vdW-DF2 run on BaAu2SiTe3Se (space group Cm, monoclinic), keeping the BaAg2SiTe3Se lattice finished: N(E) within ~0.2 eV of EF = 0.050 states/eV per atom
PBEsol run on intermetallic CoAl2 (space group I4/mmm, tetragonal), keeping the RuAl2 lattice finished: N(E) within ~0.2 eV of EF = 0.589 states/eV per atom, average Fermi velocity = 2.772 10⁵ m/s
HSE06+D3(BJ) run on TiMoS3Se (space group P3m1, trigonal) finished: N(E) within ~0.2 eV of EF = 0.180 states/eV per atom
r2SCAN+D3(BJ)-ATM run on layered perovskite Sr2VO4, +2.4% equibiaxial strain in (100) finished: N(E) within ~0.2 eV of EF = 0.275 states/eV per atom, spin polarisation in the vicinity of the Fermi level = 98.35 %, largest atomic spin magnetic moment = 0.855 Bohr magnetons, strain energy per atom = 12.72 meV/atom, mean in-plane stress (negative in compression) = 6.248 GPa
BLYP run on Y4ZnSi3 (space group P4/mmm), on the lattice of Y4ZnGa3 finished: N(E) within ~0.2 eV of EF = 0.876 states/eV per atom
HSE06 run on zirconium oxide (Zr2O) (space group P-3m1, trigonal) finished: N(E) within ~0.2 eV of EF = 0.237 states/eV per atom, average Fermi velocity = 6.892 10⁵ m/s
PBEsol run on intermetallic MoIr (space group P4/mmm, tetragonal) finished: N(E) within ~0.2 eV of EF = 0.520 states/eV per atom, average Fermi velocity = 7.300 10⁵ m/s
r2SCAN run on RuRh2 (space group Immm) finished: N(E) within ~0.2 eV of EF = 0.901 states/eV per atom, average Fermi velocity = 5.182 10⁵ m/s, ħω_p (directional average) = 7.764 eV, directionally averaged resistivity–mean free path product = 5.304 10⁻¹⁶ Ω m²